Simulation summary

According to PBEsol, Hf2ZrZn3Al6 [C2/m, #12] has a volume of 16.3 Å³ per atom.

At the PBEsol level, TiGeO4 [I-4m2, #119] (-1.2% isotropic strain within the (110) plane) shows a volume of 10.9 Å³ per atom.

According to SevenNet-l3i5 (machine-learned potential), LaSc2Zn [P4/mmm] has a volume of 24.7 Å³ per atom.

At the PBEsol level, MnRh2 [C2/m, #12] (remark: not the ground state) shows an energy of formation of -0.06 eV per atom.

According to r²SCAN, CdAu5Al [P4/mmm, #123] has a volume of 18.2 Å³ per atom.

According to HSE06, V8SiGe3 [P422, #89] has an energy of formation of -0.33 eV per atom.

At the BEEF-vdW level, Ag4Zn [Immm, #71] shows a volume of 17.9 Å³ per atom.

At the HSE06 level, RbInO2 [R-3m, #166] (lattice parameters set to KInO2 values) shows a computed smallest direct gap of 4.250 eV.

According to r²SCAN, InSbSnS [R3m, #160] has a lattice constant a of 4.798 Å, a lattice constant c of 18.59 Å, a density of 5.206 g/cm³ and a mean distance to the nearest neighbour of 2.692 Å.

According to r²SCAN, Co4As2P2SeS3 [P1] (remark: doubtful) has a hole mass (harmonic mean over directions) of 0.470 m_e.

According to BLYP, Ni2SnSb [P-6m2, #187] has a volume of 18.7 Å³ per atom.

According to r²SCAN, Pb6SiO8 [F-43m, #216] has a computed smallest direct gap of 2.811 eV.

At the PBEsol level, WNbSi [Pmmn, #59] shows a volume of 15.5 Å³ per atom.

According to HSE06, vanadium monoselenide (VSe) [Pnma, #62] has a computed band gap of 0.00 eV.

According to PET-OMAD-S (machine-learned potential), TiIrGe [F-43m, #216] has a bulk modulus of 164 GPa.

At the PBEsol level, Hf2WSi6 [C222, #21] shows an elastic Debye temperature of 518.5 K.